Relaxed structures from a DFT study of cleavage through a sheet of interstitial H in the (0001) plane of Ru (P63/mmc); 7.9 H per nm² or 1 per 2 primitive cells of the plane, neutral cell, cut between atomic planes 2.13 Å apart

They can include metastable forms, forms that only their symmetry keeps from distorting, and reference structures, such as a clean host or a free molecule. Many lattices were held, and may come from another functional. Learned potentials proposed many of the starting structures, and made any amorphous part.

A slab (1 H and 16 Ru atoms), relaxed in r2SCAN with the first 4 atoms held:
17
Lattice="2.7042 0 0 0 4.6838 0 0 0 27.4" pbc="T T F"
Ru 1.353 0.781 12.641
Ru 0.001 3.123 12.641
Ru 0.001 1.561 14.771
Ru 1.353 3.903 14.771
Ru 0.001 1.561 6.339
Ru 1.353 3.905 6.338
Ru 1.353 0.781 8.383
Ru 0.001 3.123 8.38
Ru 0.001 1.562 10.518
Ru 1.353 3.903 10.519
Ru 1.353 0.779 16.9
Ru 0.001 3.122 16.891
Ru 0.001 1.563 19.023
Ru 1.353 3.899 19.017
Ru 1.353 0.744 21.119
Ru 0.001 3.163 21.08
H 0.001 1.555 22.115

A slab (1 H and 16 Ru atoms), relaxed in r2SCAN with the first 4 atoms held:
17
Lattice="2.7042 0 0 0 4.6838 0 0 0 27.4" pbc="T T F"
Ru 1.354 0.781 12.641
Ru 0.002 3.123 12.641
Ru 0.002 1.561 14.771
Ru 1.354 3.903 14.771
Ru 0.002 1.559 6.337
Ru 1.354 3.907 6.334
Ru 1.354 0.781 8.379
Ru 0.002 3.123 8.378
Ru 0.002 1.562 10.517
Ru 1.354 3.904 10.516
Ru 1.354 0.782 16.898
Ru 0.002 3.118 16.89
Ru 0.002 1.558 19.046
Ru 1.354 3.895 19.01
Ru 1.354 0.769 21.082
Ru 0.002 3.113 21.109
H 1.354 2.361 22.165

A periodic cell of the crystal with a sheet of the guest (1 H and 16 Ru atoms), relaxed in r2SCAN:
17
Lattice="2.7042 0 0 0 4.6838 0 0 0 17.1732" pbc="T T T"
H 2.7 3.083 0.517
Ru 2.7 1.472 1.161
Ru 1.348 3.974 1.202
Ru 1.348 0.781 3.327
Ru 2.7 3.109 3.302
Ru 2.7 1.554 5.427
Ru 1.348 3.897 5.428
Ru 2.7 3.115 7.546
Ru 1.348 0.772 7.557
Ru 2.7 1.552 9.674
Ru 1.348 3.895 9.679
Ru 1.348 0.774 11.802
Ru 2.7 3.111 11.797
Ru 2.7 1.536 13.929
Ru 1.348 3.908 13.917
Ru 2.7 3.116 15.96
Ru 1.348 0.759 16.088

A periodic cell of the crystal with a sheet of the guest (1 H and 16 Ru atoms), relaxed in r2SCAN:
17
Lattice="2.7042 0 0 0 4.6838 0 0 0 17.0789" pbc="T T T"
H 0.008 4.66 0.033
Ru 0.008 1.578 1.136
Ru 1.36 3.841 1.146
Ru 1.36 0.763 3.256
Ru 0.008 3.094 3.27
Ru 0.008 1.539 5.381
Ru 1.36 3.879 5.379
Ru 1.36 0.757 7.501
Ru 0.008 3.101 7.507
Ru 0.008 1.538 9.625
Ru 1.36 3.881 9.626
Ru 1.36 0.758 11.749
Ru 0.008 3.101 11.75
Ru 0.008 1.546 13.861
Ru 1.36 3.876 13.873
Ru 1.36 0.797 15.981
Ru 0.008 3.062 15.994
